Calculated properties

scalar-relativistic PBE0 run on isolated system of one neutral cobalt atom and one neutral platinum atom, lowest electronic state found, head-on collision, vs. center-of-mass energy (remark: not checked against measurements) finished: distance of closest approach (at 300 eV) = 0.862 Å, distance of closest approach (at 1000 eV) = 0.651 Å, distance of closest approach (at 3000 eV) = 0.4756 Å
PBEsol on HSE06 geometries run on SiO2 on 4H-SiC(11-20), Si dangling bond (backed by three C) with added F (charge 0; 0.2 Å into the 4H-SiC from the interface; nearest its centre are F at 0.8 Å, Si at 0.8 Å and C at 2.2 Å) in a stack (remark: atoms' shifts narrowly missed their lab check; one small model of the interface) finished: initial-state Si 2p binding-energy shift caused by the defect (one atom 3.6 Å from the defect's centre) = 0.07 eV, initial-state Si 2p binding-energy shift caused by the defect (mean over 2 atoms 3.7 Å from the defect's centre) = 0.01 eV